DFT results

orthorhombic Mn3LuSr2O7 (Pmmm, no. 47); PBE+U; formation energy: -2.7 eV per atom